Crystal & System & Theory & Remark & Activation barrier from the adsorbed state [eV] & Transition-state energy relative to the separated reactants [eV] & Reverse activation energy [eV] & max(Ej − Ei) over all states i and later states j of the reaction path [eV] \\
\hline
SiO2(101) surface (α-cristobalite) bearing 4.9 OH/nm² as single silanols & reaction O-SiMe2(OMe)* + O3 → O-SiMe(OMe)(OOOMe)* (oxidant's insertion; following O-H* + SiMe2(OMe)2 → O-SiMe2(OMe)* + MeOH; the grafted Si is bonded to one O of the surface), A = 1.63 nm² per surface cell & ωB97M-V//r²SCAN+rVV10 & not checked against measurements; a lower path may exist; one determinant describes ozone poorly & 1.39 & 1.12 & 4.40 & 1.39 \\